Simulation summary

LaVI₅O₁₆ [P2₁/c, no. 14] | MS2 | net magnetization 0.04 μB/atom